First-principles data

reaction Mo(PhMe)2* → Mo(PhMe)* + PhMe* on Mo(110) precovered with 9.1 H per nm², 1.75 nm² cell by harmonic transition-state theory on optB88-vdW//rev-vdW-DF2 (remark: the same calculation in rev-vdW-DF2 missed its lab check on clean surfaces' barriers; the path may rise further; any barrier to entering the layer is left out; only an estimate, as no saddle converged; may be too fast, as any rise to the separated fragments isn't counted) → log10(s<sub>r</sub>) at 300 °C, with s<sub>r</sub> the reactive sticking coefficient without blocking by the layer 0.0
reaction Ru(CH2CHCHCH2)(PhEt)* → Ru(CH2CHCHCH2)* + PhEt* on Ru(10-15) precovered with 5.9 NH per nm², 1.69 nm² cell, PhEt: ethylbenzene by harmonic transition-state theory on RPBE//rev-vdW-DF2 (remark: the barrier may be far too high, as the path may not begin at the reactant's lowest pose; the layer rearranges into a higher form than its reference, and a lower one may exist; the search may have missed a lower arrangement of the layer; may be too fast, as any rise to the separated fragments isn't counted) → log10(s<sub>r</sub>) at 300 °C, with s<sub>r</sub> the reactive sticking coefficient without blocking by the layer -12.7
Rh(hfac)(CO)<sub>2</sub>* → Rh(hfac)(CO)* + CO* on Rh(111) + 11.4 Al/nm², 1.57 nm² cell, hfac: hexafluoroacetylacetonate by harmonic transition-state theory on optB88-vdW//rev-vdW-DF2 (remark: the same calculation in rev-vdW-DF2 missed its lab check on clean surfaces' barriers; the layer has a lower arrangement that the search missed; the surface itself rearranges; the search may have missed a lower arrangement of the layer; may be too fast, as any rise to the separated fragments isn't counted) → base-10 logarithm of the reactive sticking coefficient at 300 °C 0.0
(CH3)2NNH2* dissociation to CH3N(CH2)NH2* and H* on the Ir(111) surface with 1.9 preadsorbed EtCp ligands per nm², 1.61 nm² cell by harmonic transition-state theory on r²SCAN+rVV10//rev-vdW-DF2 (remark: the same calculation in rev-vdW-DF2 missed its lab check on clean surfaces' barriers; any barrier to entering the layer is left out; may be too fast, as any rise to the separated fragments isn't counted) → log10(s<sub>r</sub>) at 300 °C, with s<sub>r</sub> the reactive sticking coefficient without blocking by the layer 0.0
SiH<sub>2</sub>I<sub>2</sub>* dissociation to SiHI<sub>2</sub>* + H* on the (112) face of Si-terminated tetragonal WSi<sub>2</sub> carrying 9.6 CO per nm², 1.24 nm² cell by harmonic transition-state theory on RPBE//rev-vdW-DF2 (remark: the layer has a lower arrangement that the search missed; the surface itself rearranges; counts from the reactant's rearranged layer; the search may have missed a lower arrangement of the layer; may include a further rebuilding of the surface; the layer is metastable; only an estimate, as no saddle converged) → log10(s<sub>r</sub>) at 300 °C, with s<sub>r</sub> the reactive sticking coefficient without blocking by the layer -27.0